A surface O atom (bonded to O and 3 Hf; 4.7 Å below the adsorbate-free surface's top heavy atom; one of 2 alike) beside reacted F2 (split into 2 × F (on Hf)) on amorphous HfO₂ bearing 6.7 fluorine atoms per square nanometer (coverage = 0.84/nm2) was studied in PBEsol ΔSCF on r2SCAN+rVV10 geometries (remark: its lab check passed, but had no case like this; one small patch, and a learned potential made the glass; the surface is metastable, as it has a lower form; other products may be lower; less sure, as electrons probably drifted into a level that the hole pulls down), where its EB(O 1s) (adsorbate-free surface E_vac = 0, calibrated to one experimental line) equals 538.15 eV and its O 1s binding energy shift relative to the substrate peak equals 2.37 eV.
An O atom (bonded to C and Al) of intact adsorbed Al(OEt)3 on α-cristobalite SiO2(101) with 4.9 single silanols per nm² (coverage 0.61 per nm²) was studied in HSE06 ΔSCF on r2SCAN+rVV10 geometries (remark: its lab check passed, but had no case like this), where its EB(O 1s) (adsorbate-free surface E_vac = 0, calibrated to one experimental line) equals 536.54 eV and its O 1s binding energy shift relative to the substrate peak equals -1.41 eV.
Within RPBE ΔSCF on r2SCAN+rVV10 geometries, an O atom (bonded to H and Si, and to Ru of the surface; donating an H bond to O) of intact adsorbed SiMe3(OH) on O-precovered Ru(0001) (0.25 ML, hcp sites, 2×2) (coverage = 0.99/nm2) (remark: its lab check passed, but had no case like this) is found to have an O 1s binding energy (referenced to the Fermi level, calibrated to one measured line) of 532.31 eV.
A surface O atom (bonded to 3 La, and to Al of the adsorbate; 0.3 Å below the adsorbate-free surface's top heavy atom; one of 2 alike) beside the adsorbed product of the step O-H* + O-AlMe(OiPr)* → (O)2Al(OiPr)* + CH4 (earlier: AlMe2(OiPr) monomer binds at O-H and loses Me as CH4) on hydroxylated hexagonal La₂O₃(0001) surface at a coverage of 10.0 OH nm⁻² (coverage = 0.83/nm2) was studied in HSE06 ΔSCF on r2SCAN+rVV10 geometries (remark: its lab check passed, but had no case like this; one of several forms of this termination; the surface is metastable, as it has a lower form; the product may have lower forms; a little less sure, as it converged slowly), where its EB(O 1s) (adsorbate-free surface E_vac = 0, calibrated to one experimental line) equals 532.65 eV.
Within PBEsol ΔSCF on r2SCAN+rVV10 geometries, an O atom (in C4H10AlO4; bonded to H and O; accepting an H bond from O, donating an H bond to O) of the adsorbed product of the step O-AlMe(OiPr)* + O3 → O-AlMe(OCMe2-OOOH)* (earlier: AlMe2(OiPr) monomer binds at O-H and loses Me as CH4) on hydroxyl-terminated α-Al₂O₃(0001) at a bridging OH coverage of 15.3 nm⁻² (coverage = 0.73/nm2) (remark: its lab check passed, but had no case like this; the product may have lower forms; less sure, as electrons probably drifted into a level that the hole pulls down) is found to have an EB(O 1s) (adsorbate-free surface E_vac = 0, calibrated to one experimental line) of 537.41 eV and an O 1s binding energy shift relative to the substrate peak of 3.07 eV.
A surface O atom (bonded to H and 2 Zn; accepting an H bond from O; 0.2 Å above the adsorbate-free surface's top heavy atom) beside reacted ZnEt2 (split into C2H5Zn (on O) and C2H5 (on Zn)) on ZnO(0001) (wurtzite, hydroxylated, 5.6 bridging OH/nm²) (coverage = 0.92/nm2) was studied in r2SCAN ΔSCF on r2SCAN+rVV10 geometries (remark: its lab check passed, but had no case like this; the slab has an unscreened polarization field; the slab's own field lowers the top's lines by roughly 0.2 eV against the substrate's; other products may be lower), where its EB(O 1s) (adsorbate-free surface E_vac = 0, calibrated to one experimental line) equals 534.57 eV, its O 1s binding energy shift relative to the substrate peak equals 1.29 eV and its initial-state contribution to the O 1s core-level shift relative to the substrate peak equals 0.27 eV.
A surface O atom (bonded to 2 Zr, and to Si of the adsorbate; 0.1 Å above the adsorbate-free surface's top heavy atom) beside reacted SiMe3F (split into C3H9Si (on O) and F (on Zr)) on pristine monoclinic ZrO₂(-111) (coverage = 0.75/nm2) was studied in PBEsol ΔSCF on r2SCAN+rVV10 geometries (remark: its lab check passed, but had no case like this; other products may be lower), where its EB(O 1s) (adsorbate-free surface E_vac = 0, calibrated to one experimental line) equals 536.12 eV and its O 1s binding energy shift relative to the substrate peak equals 0.78 eV.
An O atom (bonded to C, and to Si of the surface; accepting an H bond from O) of intact adsorbed hexafluoroacetylacetone (enol) on pristine (0001) facet of β-phase Si₃N₄ (coverage = 0.67/nm2) was studied in PBEsol ΔSCF on r2SCAN+rVV10 geometries (remark: its lab check passed, but had no case like this; the surface is metastable, as it has a lower form; at best metastable, as a reacted form is lower), where its EB(O 1s) (adsorbate-free surface E_vac = 0, calibrated to one experimental line) equals 538.22 eV.